First-principles data

Within B3LYP-D4/C-PCM, intermediate no. 3 in the aqueous reaction of the HF2⁻ anion that cleaves the Si-N bond of SiF3-N(CH3)2, a SiCN cluster model (3 further explicit waters, etchant at 1 mol/L, associative path; at this point: adduct) is found to have a Si-N distance (bond to the leaving group) of 1.999 Å.
the first intermediate in the aqueous cleavage of the Si-N bond of SiF3-NHBH2 (a cluster model of SiBN) by water (3 further explicit waters, in pure water, associative path; at this point: adduct) was studied in B3LYP-D4/C-PCM, where its Si-N distance (bond to the leaving group) equals 1.742 Å, its Si-O distance (new bond) equals 1.729 Å and its angle between the new bond and the bond to the leaving group equals 122 degrees.
Within B3LYP-D4/C-PCM, the third transition state in the aqueous cleavage of the Si-N bond of Si(NHSiH3)(NH2)2-NH2 (a cluster model of silicon nitride) by OH⁻ with N(CH3)4⁺ (3 further explicit waters, etchant at 1 mol/L, its parts already together, associative path; at this point: Si-N breaks) is found to have a Si-N distance (bond to the leaving group) of 2.625 Å and a magnitude of the imaginary frequency of 108 cm-1.
transition state 3 for aqueous-phase rupture of the Si–N bond by HF in a Si(NH2)(OH)2-N(SiH3)2 cluster representing silicon nitride (3 further explicit waters, etchant at 1 mol/L, associative path; at this point: H transfer) was studied in B3LYP-D4/C-PCM, where its Si-N distance (bond to the leaving group) equals 2.016 Å and its magnitude of the imaginary frequency equals 543 cm-1.
Within B3LYP-D4/C-PCM, the fourth transition state in the aqueous cleavage of the Si-N bond of Si(NHSiH3)(NH2)2-NH2 (a cluster model of silicon nitride) by HF with H3PO4 (3 further explicit waters, etchant at 1 mol/L, its parts already together, associative path; at this point: Si-O breaks and H transfer) is found to have a Si-N distance (bond to the leaving group) of 1.930 Å and a magnitude of the imaginary frequency of 86 cm-1.
Within ωB97X-D3(BJ), the product complex of the gas-phase ligand exchange Rh(Me-amd)(CO)2 + Si2H6 → RhH(CO)2 + CH3NC(CH3)N(CH3)SiH2SiH3 (singlet; Me-amd: N,N'-dimethylacetamidinate) is found to have a Si-N distance (bond that the reaction forms) of 1.76 Å and a Si-N Mayer bond order (bond that the reaction forms) of 1.14.
Within B3LYP-D4/C-PCM, the first transition state in the aqueous cleavage of the Si-N bond of SiCl(OH)2-NHSiH3 (a cluster model of nitride with leftover Cl) by HF2⁻ with NH4⁺ (3 further explicit waters, etchant at 1 mol/L, its parts already together, associative path; at this point: Si-F forms and H transfer) is found to have a Si-N distance (bond to the leaving group) of 1.702 Å, a magnitude of the imaginary frequency of 161 cm-1, a Si-F distance (forming bond) of 2.394 Å and an angle between the forming bond and the bond to the leaving group of 77 degrees.
the second transition state in the aqueous cleavage of the Si-N bond of Si(NHSiH3)(OH)2-NHSiH3 (a cluster model of silicon nitride) by OH⁻ with N(CH3)4⁺ (3 further explicit waters, etchant at 1 mol/L, its parts already together, associative path; at this point: H transfer) was studied in B3LYP-D4/C-PCM, where its Si-N distance (bond to the leaving group) equals 1.939 Å and its magnitude of the imaginary frequency equals 942 cm-1.
Within B3LYP-D4/C-PCM, the second transition state in the aqueous cleavage of the Si-N bond of Si(NH2)(OH)2-NHSiH3 (a cluster model of silicon nitride) by H2F3⁻ (3 further explicit waters, etchant at 1 mol/L, associative path; at this point: H transfer) is found to have a Si-N distance (bond to the leaving group) of 1.817 Å and a magnitude of the imaginary frequency of 973 cm-1.
INT1 for aqueous H3PO4/H3O⁺ cleavage of the Si-N bond in Si(NHSiH3)F2-NHSiH3, a silicon nitride cluster model (3 further explicit waters, etchant at 1 mol/L, its parts already together, associative path; at this point: adduct) was studied in B3LYP-D4/C-PCM, where its Si-N distance (bond to the leaving group) equals 1.698 Å, its Si-O distance (new bond) equals 1.679 Å and its angle between the new bond and the bond to the leaving group equals 123 degrees.